Computed values

GAM gives monoclinic BiSbSTe2 [Cm, no. 8] (remark: doubtful: it includes the strain energy of another functional's geometry) a formation energy from the elements of -0.1 eV per atom.